Computed values

ωB97M-V/SMD//B3LYP-D4 gives the second TS in the aqueous Al-N bond-breaking reaction between H<sub>3</sub>PO<sub>4</sub> and the Al(OH)<sub>2</sub>(H<sub>2</sub>O)-NH<sub>2</sub> cluster model of AlN (3 further explicit waters, etchant at 1 mol/L, a path on which the metal first binds the new group; at this point: Al-N breaks and H transfer) a Al-N Wiberg bond order (bond to the leaving group) of 0.12, an intrinsic atomic orbital charge on the central Al of 1.53 e and an intrinsic atomic orbital charge on the leaving N of -0.84 e. ωB97M-V/SMD//B3LYP-D4 gives the initial intermediate of aqueous F⁻ cleavage of the Al-N bond in Al(NH<sub>2</sub>)<sub>2</sub>(NH<sub>3</sub>)-NHAl(NH<sub>2</sub>)<sub>2</sub>(NH<sub>3</sub>), a cluster model for AlN (3 further explicit waters, etchant at 1 mol/L, a path on which the metal first binds the new group; at this point: with the bond whole and a new group other than water on the metal) a Al-N Wiberg bond order (bond to the leaving group) of 0.45, an intrinsic atomic orbital charge on the central Al of 1.36 e, an intrinsic atomic orbital charge on the leaving N of -1.02 e and a Al-F Wiberg bond order (new bond) of 0.40. ωB97M-V/SMD//B3LYP-D4 predicts that the first intermediate species in the mechanism by which HF2⁻ splits the Al–N linkage of AlCl2(H2O)–NHAl(OH)2(H2O) (a molecular cluster model of AlN) in water (3 further explicit waters, etchant at 1 mol/L, a path on which the metal first binds the new group; at this point: with the bond whole and a new group other than water on the metal) has a Al-N Wiberg bond order (bond to the leaving group) of 0.39, an intrinsic atomic orbital charge on the central Al of 1.23 e, an intrinsic atomic orbital charge on the leaving N of -1.04 e and a Al-F Wiberg bond order (new bond) of 0.41.